First-principles data

Formula; Method; Distance to the nearest Se atom (at its lowest site) [Å]; Height above the clean surface's outermost atom (at its lowest site) [Å]; Bader charge (at its lowest site) [e]; Magnitude of its Hirshfeld spin moment (at its lowest site) [μB]
single Mn adatom supported on a WSe2 monolayer sheet; r²SCAN+rVV10; 2.66; 1.87; 0.56; 5.17